Simulation summary

According to DD-r2SCAN, a nearest-neighbor V_C–Ge_Si pair in 4H-SiC in P6₃mc (Si_h–C_k site pair, total magnetization 0 μ_B (q = +2) and 1 μ_B (q = +1)) (remark: such values missed their lab check) has a photon energy of vertical emission on electron capture at charge +2, if radiative of 1.25 eV, a vertical excitation energy from the defect level to the CBM, initial charge state +1 of 2.38 eV, a vertical photoluminescence energy for hole capture at charge +1 of 1.12 eV and a vertical hole photoionization energy of the defect in charge state +2 of 2.25 eV. At the DD-r2SCAN level, a nearest-neighbor V_O–Lu_Hf pair in monoclinic HfO₂ in P2₁/c (O site type: 3 × Hf at mean 2.08 Å, spin polarization 1 μB at q = 0 and 0 μB at q = -1) (remark: the host also self-traps holes; such values missed their lab check) shows a vertical photoluminescence energy for hole capture at charge -1 of 4.04 eV and a vertical hole photoionization energy of the defect in charge state 0 of 6.00 eV. At the DFT-HSE06 level, a nearest-neighbor P_Si–B_Si pair in α-quartz SiO₂ (spin state with total moment 1 μB for defect charge +1 and 0 μB for defect charge 0, metastable form of the defect at charge 0) (remark: such energies were too low in their lab check) shows a photon energy of vertical emission on electron capture at charge +1, if radiative of 5.51 eV and a vertical hole photoionization energy of the defect in charge state +1 of 2.31 eV. According to HISS, a nearest-neighbor Siᵢ–Bi_Si pair in diamond cubic Si in Fd3̄m (μ_tot(q = 0) = 1 μB, μ_tot(q = -1) = 0 μB) (remark: it has rearranged away from the named sites; such values missed their lab check) has a photon energy of vertical emission on electron capture at charge 0, if radiative of 0.22 eV, a vertical excitation energy from the defect level to the CBM, initial charge state -1 of 0.30 eV, a vertical photoluminescence energy for hole capture at charge -1 of 1.12 eV and a vertical hole photoionization energy of the defect in charge state 0 of 1.20 eV.